Simulation summary

With BEEF-vdW, we obtain for a 2D slab of monoclinic VMoWSe6 (space group Cm) (1 layer) (remark: doubtful: it includes the strain energy of another functional's geometry) an energy of formation of -0.5 eV/atom.

With DFT (r2SCAN), we obtain for the neutral point defect In_{Sn} in orthorhombic SnIn5Y2 (space group Pbam) (32-atom cell) a density of states within about 0.4 eV of the Fermi level of 0.391 states/eV per atom.

With r2SCAN+rVV10, we obtain for the (111) facet of palladium (Pd) (17.9 Å film) a density of states within about 0.2 eV of the Fermi level of 2.175 states/eV per atom.

Calculations on the orthorhombic LiKO(110) surface (space group Cmce) (12.8 Å film) with HISS yield a computed band gap of 3.1 eV.

With hybrid DFT (HSE06), we obtain for the monoclinic AlGa2P2Sb(010) surface (space group Cm) (8.0 Å film) an ionization energy of 5.6 eV.

With mTASK, we obtain for W substituting for Ti (next to 6 C) in Ti8In2C3N3 (space group P-3m1) (3.12% W) a density of states within about 0.4 eV of the Fermi level of 0.315 states/eV per atom.

With r2SCAN+rVV10, we obtain for tetragonal Cd2GeSe4 (space group I-42m) a mean electron mass of 0.18 m_e.

With DFT (r2SCAN), we obtain for a (10-10) film of Nb2Co3Sn (about 9 Å thick (on the ordered crystal's own axes), with Ni for the outermost Co) a density of states within about 0.2 eV of the Fermi level of 1.103 states/eV per atom.

With DFT (r2SCAN), we obtain for the point defect Sn_{As} (site 4 of 4) in orthorhombic Ga6InAs7 (space group Imm2) (1 in 14) a substitution energy of 1.8 eV.

With HSE03+SOC, we obtain for the trigonal RhKTe2(10-10) surface (space group P-3m1) (17.7 Å film) a computed smallest direct gap of 0.848 eV.

With hybrid DFT (HSE06), we obtain for monoclinic SnIn2Br2I2 (space group C2/m) a computed band gap of 2.0 eV.

With PBEsol+D3(BJ), we obtain for the neutral point defect V_{Zn} (site 4 of 4) in rhombohedral Zn4S3Te (space group R3m) (32-atom cell, from the pure elements) (remark: doubtful: it includes the strain energy of another functional's geometry) a defect formation energy of 3.1 eV.

Calculations on the point defect Zn_{Cd} in tetragonal CdMgGe2P4 (space group I-4) (1 in 5) with MACE-MPA-0 (machine-learned potential) yield a substitution energy of -0.3 eV.

Calculations on a neutral Hf vacancy (site 1 of 3) in Hf5ZrC6 (space group P-3m1) (36-atom cell) with hybrid DFT (HSE06) yield a density of states within about 0.4 eV of the Fermi level of 0.216 states/eV per atom.

With hybrid DFT (HSE06), we obtain for the neutral point defect Pd_{Sb} (4-fold site) in tetragonal Pd4MgBa2Sb3 (space group P-4m2) (30-atom cell) a density of states within about 0.4 eV of the Fermi level of 0.415 states/eV per atom.

With DFT-PBEsol, we obtain for orthorhombic Ag3Ni4Co (space group Cmmm) (remark: doubtful: the cell and its end members may not have kept one structure) an energy of mixing from Ni5Ag3 and Co5Ag3 in the Cmmm structure of -9.721 meV/atom.